- the gas-phase reaction Sn(Me-amd)2 → Sn(Me-amd) + Me-amd, Me-amd: N,N'-dimethylacetamidinato: a collision-limit estimate on PBE0-D3(BJ) (remark: not checked against measurements) log10 of an upper bound on the high-pressure rate constant in s⁻¹ (200 °C) -11.9, log10 of an upper bound on the high-pressure rate constant in s⁻¹ (300 °C) -6.3, log10 of an upper bound on the high-pressure rate constant in s⁻¹ (400 °C) -2.3
- neutral La atom interacting with a neutral Ta atom in vacuum, lowest state found, referenced to the free atoms: scalar-relativistic PBE0 (remark: not checked against measurements) interaction energy (0.4 Å apart) 8654.8 eV, interaction energy (0.45 Å apart) 5971.8 eV, interaction energy (0.5 Å apart) 4266.9 eV, interaction energy (0.6 Å apart) 2331.4 eV, interaction energy (0.7 Å apart) 1330.2 eV, interaction energy (0.8 Å apart) 786.9 eV
- amorphous HfO2 with 6.7 OH per nm², reaction [C4H9N]H* + HfCp(NMe2)3 → [C4H9N]Hf(C5H5)(NMe2)2* + HNMe2 (HfCp(NMe2)3 = (cyclopentadienyl)tris(dimethylamido)hafnium) at a full inhibitor layer of butylamine (bound by BuNH2 + OH* → C4H10N* + H2O; 4.2 per nm²), 1.19 nm² cell: r²SCAN+rVV10 (remark: one patch of a glass that a learned potential made) reacting H-N distance at the transition state (shorter of two) 1.30 Å, reacting H-N distance at the transition state (longer of two) 1.39 Å, reacting Hf-N distance at the transition state (shorter of two) 2.28 Å, reacting Hf-N distance at the transition state (longer of two) 2.55 Å
- oxygen vacancy near the interface of germanium (001) with GeO2, interface 1, depth 1.5 Å into a-GeO2, 2 germanium neighbors: TASK (remark: one site in one model; shallow levels aren't counted) stable charge across the gap of Ge 0.00 e
- antiparallel bilayer of BN in Ab Ba stacking, stacking listed bottom to top, anions in uppercase: optB86b-vdW (remark: not checked against measurements; sensitive to the choice of valence shells) interlayer spacing between the facing atomic planes 3.282 Å
- In-Ga-O in the amorphous phase (In:Ga at. ratio 3:1), O atom (bonded to 3 In and 1 Ga; 3.98 Å from the defect) at interstitial H (charge -1; as H on metal; nearest metals In at 1.8 Å, In at 1.9 Å, Ga at 3.1 Å, In at 3.2 Å and In at 3.4 Å): r2SCAN (remark: not checked against measurements; a learned potential made the glass; usually not the lowest form at this charge; includes a lasting rearrangement of the glass; without the cell's charged background, about 0.2 eV higher per unit of positive charge; with the core hole its sign may differ) initial-state O 1s binding-energy shift (relative to its element's mean in the defect-free film) 0.27 eV, initial-state O 1s binding-energy shift (relative to the same atom without the defect) 0.07 eV
- the gas-phase dissociation CF3O → COF2 + F, parent molecule: trifluoromethoxy radical: PBE0-D3(BJ)//ωB97X-D3(BJ) (remark: not checked against measurements) bond dissociation energy at 0 K 1.13 eV
- a-InGaZnO4 (low density, 4.75 g/cc), Zn atom (neighbours O at 1.88 and 1.98 Å; H at 1.69 Å; nearest metal In at 2.66 Å; 1.69 Å from the defect) at an O vacancy holding one H (charge -1; as H on metal; the missing O was bonded to 2 In and 1 Zn; nearest metals Zn at 1.8 Å, In at 2.3 Å, In at 2.3 Å, Ga at 3.2 Å and Ga at 3.7 Å): r2SCAN (remark: not checked against measurements; a learned potential made the glass; metals trap two of the electrons, and in HSE06 such forms are almost never as stable as charge +1; without the cell's charged background, about 0.2 eV higher per unit of positive charge; with the core hole its sign may differ) initial-state Zn 1s binding-energy shift (relative to its element's mean in the defect-free film) 1.01 eV, initial-state Zn 1s binding-energy shift (relative to the same atom without the defect) 0.47 eV
- a-Al2O3 (7.2 OH/nm²), surface O atom (bonded to H and 2 Al; donating an H bond to O; 3.0 Å below the adsorbate-free surface's top heavy atom) beside reacted F2 (split into 2 × F (on Al)), coverage 0.90 × 10¹⁴ cm⁻²: r²SCAN ΔSCF on r²SCAN+rVV10 geometries (remark: its lab check passed, but had no case like this; one small patch, and a learned potential made the glass; the surface is metastable, as it has a lower form; other products may be lower) core-level O 1s binding energy (from the vacuum level of the adsorbate-free surface, calibrated to one measured line) 537.10 eV, core-level O 1s binding-energy shift (relative to the substrate's own line) 1.07 eV, initial-state part of the O 1s shift (relative to the substrate's own line) 0.48 eV, final-state (screening) part of the O 1s shift (relative to the substrate's own line) 0.59 eV
- a-SiO2 (4.1 OH/nm²), reaction O-H* + Hf(NMe2)4 → O-Hf(NMe2)3* + HNMe2 (Hf(NMe2)4 = tetrakis(dimethylamido)hafnium) at a full inhibitor layer of butyltrihydroxysilane (bound by Si(nBu)(OH)3 + H* → SiC4H11O2* + H2O; 2.8 per nm²), less one molecule per cell,, 1.45 nm² supercell: r²SCAN+rVV10 (remark: not checked against measurements; from a constrained structure, not a true saddle; one patch of a glass that a learned potential made; the slab has a lower form) transition-state energy (relative to the separated reactants) -1.63 eV
- gaseous Al(iPr)Cl2, name: dichloro(isopropyl)aluminium: ωB97M-V//ωB97X-D3(BJ) C 2p share of the orbital emptied by vertical ionization 55 %, H 1s share of the orbital emptied by vertical ionization 17 %, Cl 3p share of the orbital emptied by vertical ionization 15 %, Al 3s share of the orbital emptied by vertical ionization 6 %, root-mean-square radius of the orbital emptied by vertical ionization 1.9 Å
- polar Pca2_1 Hf0.5Zr0.5O2(001) slab between the O faces of two RuO2(100) electrodes shorted together, 4 cation planes thick, ordered alloy, rutile RuO2 strained to fit the film, abrupt single-domain model, polarization counted from cubic fluorite, polarity named as it started, planes counted from the interface that the polarization points away from: r²SCAN+rVV10 (remark: not checked against measurements; the film distorted out of its phase) density of states at the Fermi level in cation plane 1 0.049 per eV per cation, density of states at the Fermi level in cation plane 2 0.0028 per eV per cation, density of states at the Fermi level in cation plane 3 0.0032 per eV per cation, density of states at the Fermi level in cation plane 4 0.058 per eV per cation
- [MnCl(H2O)5]⁺ + Cl⁻ ⇌ [MnCl2(H2O)4] + H2O in water: ωB97M-V/SMD//B3LYP-D4 with no outer waters (remark: this method missed its lab check; the method's mean absolute error on like measurements is 8.1 log units) log10 of the binding constant at 25 °C 5.9, standard Gibbs energy of reaction at 25 °C -33.7 kJ/mol
- borophosphosilicate glass with three B and two P to 14 Si (modelled as Si28B6P4O75), reaction P-O + H2O → P-OH + H-O of one molecule with one P-O bond, at one 1.56 Å bond picked as typical, with the attacked P bonded to 4 O, and the leaving O to 1 P and 1 Si at an angle of 151° to the bond: rev-vdW-DF2 on r²SCAN+rVV10 geometries (remark: barely checked against measurements; the glass is a bond-switching model; other bonds change too; probably about 0.2 eV too low, to judge by coupled cluster on molecules; the highest of 2 saddles; the H passes by way of another atom; includes the molecule's move from another atom, where it may react more easily; a higher saddle may lie on the way) activation barrier (from the molecule's lowest state beside the bond) 2.15 eV
- Nb substituting for Mo in free-standing monolayer MoSi2N4: r²SCAN+rVV10+SOC (remark: such values missed their lab check) transition level above valence band (0/-1) 0.46 eV, transition level below conduction band (0/-1) 1.44 eV, transition level relative to the vacuum level (0/-1) -5.02 eV
- neutral Rb atom interacting with a neutral Re atom in vacuum, lowest state found, referenced to the free atoms: scalar-relativistic PBE0 (remark: not checked against measurements; lacks spin-orbit coupling, which matters here) interaction energy (3 Å apart) -0.187 eV
- reaction of [Cu(H2O)6]²⁺ with CH3O3S⁻ in water to give [Cu(CH3O3S)(H2O)5]⁺ and H2O, ligand, in any protonation state: methanesulfonate: r²SCAN-D4/SMD//B3LYP-D4 with 12 explicit outer waters (remark: the same calculation in ωB97M-V/SMD missed its lab check; the method's mean absolute error on like measurements is 1.9 log units) log10 of the binding constant at 25 °C 2.9
- amorphous In-Ga-Zn oxide (In:Ga:Zn = 4:1:1), O atom (bonded to 3 In and 1 Ga; to 2 In and 1 Ga without the defect; 3.67 Å from the defect) at an O vacancy (charge +2; the missing O was bonded to 2 In and 1 Ga; nearest metals In at 2.1 Å, In at 2.2 Å, Ga at 2.2 Å, In at 3.2 Å and In at 3.9 Å): LAK on r²SCAN geometries (remark: such values missed their lab check; a learned potential made the glass) quadrupole coupling C_Q of ¹⁷O -2.58 MHz
- w-GaN with a 180° domain wall on (11-20), armchair inversion domain boundary, +3% biaxial strain perpendicular to the c axis: PBEsol (remark: not checked against measurements) wall energy 305.7 mJ/m², barrier for the whole wall to move one step 244.8 mJ/m², change in polarization across the wall 246.4 μC/cm²
- otherwise H-covered Si(001)-2×1, band of the symmetric B-H stretch of BH2 bonded to two Si (one mode per cell) at the reacting site after the step B2H6(g) → BH3* + BH3(g) (at the two atoms of one dimer (bare Si and bare Si)), 2.4 nm² cell: PBEsol (remark: not checked against measurements; the product may have lower forms; rough, from few k-points) infrared intensity (per cell, summed over both in-plane directions) 0.9 km/mol
- Mo(NH2)Br* → Mo(NH2)* + Br* on the Mo/N-terminated β-Mo2N(001) surface: RPBE//rev-vdW-DF2 (remark: the program warned about an electronic state; the top lies below the separated reactants or products) activation barrier from the adsorbed reactant 0.67 eV
- W((CH3)3CN)2(N(CH3)2)2 adsorbed on W(110): optB88-vdW//rev-vdW-DF2 (remark: the same calculation in rev-vdW-DF2 missed its lab check) adsorption energy (negative if bound) -4.61 eV, formation energy (against W(s), CH4(g), NH3(g) and H2(g)) 5.07 eV
- SiH4 adsorbed on AlN(10-10), with one F on each top Al and one H on each top N, molecular adsorbate, areal density 1.08 nm⁻²: HSE06-D3//r²SCAN+rVV10 (remark: not checked against measurements) adsorption energy (negative if bound) -0.35 eV
- reaction Ir(MeCp)* → Ir* + (MeCp)* on Ir(111): rev-vdW-DF2 (remark: DFT didn't follow the whole path) Ir-C distance in the transition state (breaking bond) 2.42 Å, magnitude of the transition state's imaginary frequency (rigid slab) 42 cm-1, net Bader charge on the adsorbate in the transition state -0.20 e, zero-point correction to the forward barrier -0.08 eV